r²SCAN+rVV10 run on a rearranged form of bare monoclinic HfO2(001), after replacing 5.7 O per nm² by 2 Br each, 1.05 nm² cell (remark: a rebuilt layer, which a real surface needn't reach; from a provisional projection) finished: bond-averaged Br-Hf ICOHP for added Br atoms with Hf coordination number 2 = -3.05 eV, mean Br-Hf bond order (ICOBI) for added Br bonded to 2 Hf = 0.51